LaWN2 [P4/mmm] / hybrid DFT (HSE06) / density of states within about 0.4 eV of the Fermi energy: 0.265 states/eV per atom
CsCl-type RuSi [Pm-3m] / hybrid DFT (HSE06) / density of states within about 0.4 eV of the Fermi energy: 0.093 states/eV per atom
ZnGeP2 [#160] / DFT (PBEsol) / density of states within about 0.4 eV of the Fermi energy: 0.145 states/eV per atom
U2CuAuSn2 [#187], superlattice, 1/1 stacking / rVV10 / density of states within about 0.4 eV of the Fermi energy: 1.316 states/eV per atom / spin polarization near the Fermi level: 37.58 % / maximum local spin moment: 1.976 μB
Mo3W3Si2 [#155], superlattice, 1/1 stacking / vdW-DF3-opt1 / density of states within about 0.4 eV of the Fermi energy: 0.462 states/eV per atom
Hf3Nb3Sn2 [R-3], 2 + 2 superlattice / DFT (r2SCAN) / density of states within about 0.4 eV of the Fermi energy: 0.945 states/eV per atom
MnFeIr4Co2 [#47], superlattice, 2/2 stacking / hybrid DFT (HSE06) (remark: not the ground state) / density of states within about 0.4 eV of the Fermi energy: 0.622 states/eV per atom / spin polarization near the Fermi level: 18.78 % / maximum local spin moment: 3.613 μB
HfTiIr2 [#47], superlattice, 3/3 stacking / DFT (PBEsol) / density of states within about 0.4 eV of the Fermi energy: 0.790 states/eV per atom
A15 V3Sn / DFT (LDA) / density of states within about 0.4 eV of the Fermi energy: 1.423 states/eV per atom
Ti2Cr [#139] / r2SCAN+SOC / density of states within about 0.4 eV of the Fermi energy: 1.522 states/eV per atom
TiMnV4Mo2 [#47], superlattice, 1/1 stacking / DFT (PBEsol) / density of states within about 0.4 eV of the Fermi energy: 1.075 states/eV per atom
Ti6AlSn [#164], superlattice, 2/2 stacking / DFT (r2SCAN) / density of states within about 0.4 eV of the Fermi energy: 0.969 states/eV per atom
LaNiSiN [#129] / r2SCAN-L / density of states within about 0.4 eV of the Fermi energy: 0.455 states/eV per atom
Fe6AlCd [#200], superlattice, 1/1 stacking / optPBE-vdW / density of states within about 0.4 eV of the Fermi energy: 0.880 states/eV per atom / spin polarization near the Fermi level: -34.76 % / maximum local spin moment: 2.305 μB / MAE per atom (> 0 for easy axis): 0.000 meV atom⁻¹ / MAE density (easy axis if positive): 0.000 MJ/m³ / orbital magnetic moment of the most magnetic element: 0.062 μB
hcp Lu / DFT (r2SCAN) / density of states within about 0.4 eV of the Fermi energy: 1.462 states/eV per atom
La2Ni2SnSiN2 [P4mm], 1 + 1 superlattice / r2SCAN+rVV10 / density of states within about 0.4 eV of the Fermi energy: 0.398 states/eV per atom
V4MoWMnFe [#25], superlattice, 1/1 stacking / rVV10 / density of states within about 0.4 eV of the Fermi energy: 0.744 states/eV per atom
Sb3S2 [#166] / DFT (r2SCAN) / density of states within about 0.4 eV of the Fermi energy: 0.499 states/eV per atom
LaCePt8 [#129], superlattice, 2/2 stacking / DFT (PBEsol) / density of states within about 0.4 eV of the Fermi energy: 1.226 states/eV per atom / shear modulus (VRH average): 27.33 GPa / Young's modulus (Voigt–Reuss–Hill average): 77.97 GPa / Poisson's ratio (Voigt–Reuss–Hill average): 0.427 / polycrystalline longitudinal sound velocity: 3.578 km/s / aggregate shear-wave velocity VS: 1.281 km/s
Sr2Cu2AlGaN2 [#99], superlattice, 1/1 stacking / PBEsol+D3(BJ)-ATM / density of states within about 0.4 eV of the Fermi energy: 0.297 states/eV per atom
MnCo2Al2Ga2 [#99], superlattice, 1/1 stacking / DFT (PBEsol) / density of states within about 0.4 eV of the Fermi energy: 0.641 states/eV per atom / spin polarization near the Fermi level: -28.55 % / maximum local spin moment: 1.656 μB / MAE per atom (> 0 for easy axis): 0.015 meV atom⁻¹ / MAE density (easy axis if positive): 0.189 MJ/m³ / orbital magnetic moment of the most magnetic element: 0.033 μB
CaUSi4 [#51], superlattice, 2/2 stacking / PBEsol+SOC (remark: not the ground state) / density of states within about 0.4 eV of the Fermi energy: 1.035 states/eV per atom / maximum local spin moment: 0.943 μB / largest absolute orbital contribution to an atom's magnetic moment: 1.228 μB
CrMoB [#127], superlattice, 1/1 stacking / TM / density of states within about 0.4 eV of the Fermi energy: 0.745 states/eV per atom
CdTe [#194] / hybrid DFT (HSE06) / density of states within about 0.4 eV of the Fermi energy: 0.217 states/eV per atom